When loss of one CH₃CH(CH₂)CH₃ ligand from adsorbed Al(CH₃CH(CH₂)CH₃)3 to give adsorbed Al(CH₃CH(CH₂)CH₃)2 and adsorbed CH₃CH(CH₂)CH₃ on Al/Ni-terminated NiAl(110) carrying 1.8 PF₃ per nm² (in-plane cell area 1.64 nm²) is calculated with optB88-vdW//rev-vdW-DF2 (remark: the same calculation in rev-vdW-DF2 missed its lab check on clean surfaces' barriers; the saddle has no imaginary mode on a rigid slab), the energy of the transition state relative to the gas-phase reactant is -1.42 eV.

When a single adatom of W on the Ir(111) substrate capped with one pseudomorphic Pt layer is calculated with r²SCAN+rVV10 (remark: the added element's arrangement is assumed), the energy change on exchange with a surface atom is -3.217 eV.

When gaseous SiCl3(hmds) (name: (bis(trimethylsilyl)amino)trichlorosilane) is calculated with G0W0@ωB97X-D3(BJ)//ωB97X-D3(BJ) (remark: not checked against measurements), the binding energy of occupied level 17 (counted from the highest, with levels of like energy grouped) is 22.1 eV, the binding energy of occupied level 18 (counted from the highest, with levels of like energy grouped) is 23.1 eV, the binding energy of occupied level 19 (counted from the highest, with levels of like energy grouped) is 25.1 eV, the binding energy of occupied level 20 (counted from the highest, with levels of like energy grouped) is 25.4 eV and the binding energy of occupied level 21 (counted from the highest, with levels of like energy grouped) is 26.6 eV.

When Sc at the coincidence boundary between Mo (001) and TiN (001) (solute coverage 1 atom per 0.79 nm², 8:9 coincidence cell, 45° rotation, TiN strained -0.7% and -0.7%) is calculated with GGA-PBEsol (remark: the same calculation in r2SCAN missed its lab check; an idealized interface, with no sites tried inside the TiN), the Rice-Wang change in the work of separation per solute atom (negative if embrittling) (solute on the Mo fracture surface) is -0.50 eV.

We ran ωB97M-V//ωB97X-D3(BJ) on the gas-phase dissociation Co(CO)2(NO)(NMe3) → Co(CO)2(NMe3) + NO (remark: not checked against measurements; spin-contaminated) and found that its bond dissociation energy at 0 K is 1.83 eV.

We ran HSE06 at r²SCAN's lattice on a vacancy of O next to interstitial H in tetragonal SrTiO3 (space group I4/mcm) (charge +1, Cs but nearly C2v symmetry, local vibrational mode: the 3rd highest of 3, a bend or wag of H across its bonds to Ti and Ti) (remark: the perfect host has unstable modes in r2SCAN; the H fills the vacancy; may lie within the host's longitudinal optical band) and found that its harmonic wavenumber (70-site cell, one k-point) is 877 cm-1.

We ran rev-vdW-DF2 on CF₄ adsorbate on the clean (111) surface of palladium (coverage 0.95 × 10¹⁴ cm⁻², molecular state) (remark: the same calculation in r2SCAN+rVV10 missed its lab check) and found that its adsorption energy (negative if bound) is -0.16 eV.

When Ca on Al's site next to Si on Al's site in wurtzite AlN (space group P63mc) (charge +1, C1 symmetry, local vibrational mode: the only one, mainly a stretch of N-Si) is calculated with r²SCAN (remark: may lie within the host's longitudinal optical band), the harmonic wavenumber is 917 cm-1 and the harmonic wavenumber (³⁰Si in place of ²⁸Si at the defect's Si) is 912 cm-1.

When B interstitial inside the layer of free-standing monolayer 1T-PtSe₂ is calculated with rev-vdW-DF2, the most stable charge with Fermi level in mid gap is 0.00 e.

When a bilayer of SnSSe (S-Sn-Se from the bottom) on SnS2 in AbC AcB stacking (sites lettered from the bottom, anions in capitals, strained to a common lattice) is calculated with HSE06 on r²SCAN+rVV10 geometries (remark: not checked against measurements), the computed band gap is 1.6 eV.

We ran PBEsol ΔSCF on r²SCAN+rVV10 geometries on an O atom (bonded to 2 Si of the surface) of reacted N2O (split into N2 (with no bond to the surface) and O (on Si)) on H–Si(110) (one Si–H bond per top-layer atom) (adsorbed at an areal density of 0.80/nm²) (remark: not checked against measurements; other products may be lower) and found that its core-level O 1s binding-energy shift (relative to O bonded to N in gaseous N2O) is -5.82 eV.

We ran transition-state theory with Eckart tunneling on PW6B95-D3(BJ)//ωB97X-D3(BJ) on the formation of SiH₃N(CH₂)(CH₃) and NH₃ from SiH₃N(CH₃)₂ and NH₂ via gas-phase abstraction and found that its log10 of the rate constant in cm³ molecule⁻¹ s⁻¹ (100 °C, high-pressure limit) is -13.5, its log10 of the rate constant in cm³ molecule⁻¹ s⁻¹ (200 °C, high-pressure limit) is -13.4, its log10 of the rate constant in cm³ molecule⁻¹ s⁻¹ (300 °C, high-pressure limit) is -13.3 and its log10 of the rate constant in cm³ molecule⁻¹ s⁻¹ (400 °C, high-pressure limit) is -13.2.